Simulation summary

With rev-vdW-DF2//r2SCAN+rVV10, we obtain for the reaction HfCl4 → HfCl3* + Cl* (opening one of the surface's Si-O bonds) on dried amorphous SiO₂ with 1.4 × 10¹⁴ free OH/cm² and strained, exposed surface Si (A = 1.45 nm² per cell) (remark: r2SCAN+rVV10 missed its lab check on barriers; a higher saddle may lie on the way; one patch of a glass that a learned potential made; the slab has a lower form) a transition-state energy relative to the adsorbed state of 0.40 eV and a TS energy relative to separated reactants of -0.60 eV.
Calculations on the reaction CH3* + H* → CH4(g) (recombinative desorption) at two neighbouring rebonded atoms at a step's foot (Si-CH3 and Ge-H) on otherwise clean Si(001)-2×1 with rebonded SB steps (4.73 nm² cell) with rev-vdW-DF2//r2SCAN+rVV10 (remark: r2SCAN+rVV10 missed its lab check on barriers; its electronic state is in doubt; the steps were kept buckled, though a level form with spins is lower in some methods) yield a ΔE‡ of 2.48 eV.
With optB88-vdW//r2SCAN+rVV10, we obtain for the reaction pyridine → C5H4N* + H* (by C-H scission, on the surface's metal atoms) on bare TiN(100) surface (A = 1.16 nm² per cell) (remark: r2SCAN+rVV10 missed its lab check on barriers; its electronic state is in doubt) a transition-state energy relative to the adsorbed state of 1.15 eV and a TS energy relative to separated reactants of 0.08 eV.
Calculations on the etch step (*Si)2GeCl2 + Cl2(g) → (*Si)GeCl3 + *SiCl (Cl2 breaking the Ge-Si back bond; once the site has reacted with 1 Cl2; Ge in place of the reacting Si atom) on silicon (100)-(2×1) with a single chlorine on each dimer atom (surface area of 1.18 nm² per cell) with rev-vdW-DF2//r2SCAN+rVV10 (remark: r2SCAN+rVV10 missed its lab check on barriers; a lower path may exist; includes the strain of a crowded layer) yield an intrinsic barrier from the adsorbed state of 0.49 eV, a TS energy relative to separated reactants of 0.32 eV, an Ea,rev of 2.44 eV and an overall energy barrier (largest energy rise from any state to any later state) of 0.49 eV.